## gaseous LaCl2(NHtBu)⁻, doublet, anion of: (tert-butylamido)dichlorolanthanum
ωB97X-D3(BJ) results
shortest La-Cl distance (center to ligand): 2.684 Å
longest La-Cl distance (center to ligand): 2.704 Å
La-N distance: 2.317 Å
Cl-La-Cl angle: 115 degrees
smallest Cl-La-N angle: 106 degrees
largest Cl-La-N angle: 113 degrees